Computed values

Within HSE06, hafnium on the magnesium site in ilmenite-type MgO3Si (1 out of 14) is found to have a unit-cell parameter a of 4.736 Å, a lattice parameter c of 13.74 Å, a mean distance between the dopant and its 6 nearest neighbours of 2.193 Å and a ΔV_atom/V_atom of 1.800 %. Within PBEsol, calcium on the yttrium site in In3ScSe6Y2 (C2/m, no. 12) (1 out of 6) is found to have a unit-cell parameter a of 6.964 Å, a lattice constant b of 12.03 Å, a lattice parameter c of 7.797 Å, a mean distance between the dopant and its 6 nearest neighbours of 2.908 Å and a ΔV_atom/V_atom of -0.863 %. Within HSE06+D3, Ga2S3 (Cmc21, no. 36) is found to have a unit-cell parameter a of 3.629 Å, a lattice constant b of 18.81 Å, a lattice parameter c of 5.916 Å, a crystallographic density Dx of 3.875 g cm⁻³, a ⟨dNN⟩ of 2.283 Å and a mean interlayer spacing ⟨d⟩ of 9.407 Å. When Ga2S3 (Cc) is measured, the density is 3.65 g/cm³ (298 K). Silicon on the nitrogen site in Al2NP (R3m, no. 160) (1 out of 7) was studied in r2SCAN+D3(BJ), where its unit-cell parameter a equals 3.476 Å, its lattice parameter c equals 17.72 Å, its mean distance between the dopant and its 4 nearest neighbours equals 2.368 Å and its ΔV_atom/V_atom equals 4.422 %. BiGa3Pt4Sr2 (C222, no. 21) was studied in PBEsol, where its unit-cell parameter a equals 6.303 Å, its lattice constant b equals 6.328 Å and its lattice parameter c equals 10.41 Å. Ni substituting for Co in YTi2Co2 (I4/mmm) (1 in 10) was studied in r²SCAN, where its unit-cell parameter a equals 4.150 Å, its lattice parameter c equals 9.739 Å, its mean distance between the dopant and its 5 nearest neighbours equals 2.446 Å and its ΔV_atom/V_atom equals 0.219 %. Within r²SCAN, lithium on the molybdenum site in MoNTa (P4/nmm, no. 129) (with 12.5% lithium) is found to have a unit-cell parameter a of 3.068 Å, a lattice parameter c of 7.788 Å, a ⟨dNN⟩ at the dopant site of 2.058 Å and a ΔV_atom/V_atom of -0.924 %. Chlorine on the tellurium site (site 1 of 3) in Hg6SeTe5 (P2, no. 3) (1 out of 10) was studied in r²SCAN, where its unit-cell parameter a equals 7.934 Å, its lattice constant b equals 4.622 Å, its lattice parameter c equals 10.34 Å, its mean distance between the dopant and its 4 nearest neighbours equals 3.237 Å and its ΔV_atom/V_atom equals -1.739 %.